Calculated properties

r²SCAN run on Ga1 In6 N8 Y1 (space group #111), neutral N vacancy defect (Vac_N) (next to 3 In and 1 Y), 32-atom supercell (remark: doubtful: the moment doesn't fit the electron count, so bands are partly filled on this k-mesh) finished: net μ_spin per cell = 0.556 μB, largest on-site spin moment = 0.056 μB
TASK run on InGa4Al2N7 (space group Cm), neutral N vacancy (site 3 of 7), 42-atom cell (remark: doubtful) finished: net μ_spin per cell = 1 μB
r²SCAN run on Cs2 Se4 Sn2 Sr1 (space group #12), neutral Sn antisite on the Se site (Sn_Se) (7-fold site), 27-atom supercell finished: net μ_spin per cell = 2 μB, largest on-site spin moment = 0.647 μB
LDA run on Au1 Ca1 N1 Sr1 (space group #11), Ca-site Pb (Pb_Ca), 1 in every 8 substituted (remark: doubtful: the moment doesn't fit the electron count, so bands are partly filled on this k-mesh) finished: net μ_spin per cell = 0.827 μB, largest on-site spin moment = 0.164 μB
r²SCAN run on O6 Ru1 Sc1 Sr2 (space group #148), neutral Ru antisite on the Sr site (Ru_Sr), 30-atom supercell (remark: not the ground state; doubtful) finished: net μ_spin per cell = 7 μB
r2SCAN+rVV10 run on NaLiS (space group P4/nmm), Pb substituting for Na, 25% Pb finished: net μ_spin per cell = 1 μB, largest on-site spin moment = 0.338 μB
optB88-vdW run on Engel's salt (KMgH₉C₂O₁₀), neutral H vacancy defect (Vac_H) (site 1 of 5), 46-atom supercell finished: net μ_spin per cell = 1 μB, largest on-site spin moment = 0.336 μB
SOGGA11 run on Ge6 Si5 Sn1 (space group #3), neutral Si self-interstitial (Siᵢ), 24-atom supercell (remark: doubtful) finished: net μ_spin per cell = 0.001 μB
PBEsol run on Bi1 N1 Sr2 Zn1 (space group #11), Bi-site Se (Se_Bi), 1 in every 6 substituted (remark: doubtful: it relaxed to a cell whose proportions differ from the given one's by over 8%) finished: net μ_spin per cell = 0.074 μB, largest on-site spin moment = 0.001 μB
MS0 run on Hf1 S4 Se2 Zr2 (space group #156), Hf-site vanadium, 1 in every 4 substituted (remark: doubtful: the moment doesn't fit the electron count, so bands are partly filled on this k-mesh) finished: net μ_spin per cell = 1.223 μB, largest on-site spin moment = 1.566 μB
r²SCAN run on Ba1 Ca1 Pb1 (space group #62), Pb-site Bi (Bi_Pb), 1 in every 8 substituted (remark: doubtful) finished: net μ_spin per cell = 0.218 μB, largest on-site spin moment = 0.004 μB
r²SCAN run on Mg6 O8 Si1 (space group #225), Mg-site Sb (Sb_Mg), 1 in every 12 substituted (remark: doubtful: the moment doesn't fit the electron count, so bands are partly filled on this k-mesh) finished: net μ_spin per cell = 0.627 μB, largest on-site spin moment = 0.125 μB
PBEsol run on Br2 Cl2 Cu1 Rb2 (space group #14), Cu-site Ga (Ga_Cu), 1 in every 4 substituted (remark: doubtful) finished: net μ_spin per cell = 0.000 μB, largest on-site spin moment = 0.000 μB
PBEsol run on Ga5 In1 Sb6 (space group #3), Ga-site Ti (Ti_Ga) (site 2 of 3), 1 in every 10 substituted (remark: doubtful: the moment doesn't fit the electron count, so bands are partly filled on this k-mesh) finished: net μ_spin per cell = 0.889 μB, largest on-site spin moment = 0.729 μB
optPBE-vdW run on Be1 Cd1 S4 Zn2 (space group #160), neutral Cu at an interstitial site (Cuᵢ), 32-atom supercell (remark: doubtful) finished: net μ_spin per cell = 0.229 μB, largest on-site spin moment = 0.022 μB
r²SCAN run on Ca1 O7 Si2 Zr1 (space group #5), Si-site B (B_Si), 1 in every 6 substituted finished: net μ_spin per cell = 1 μB, largest on-site spin moment = 0.627 μB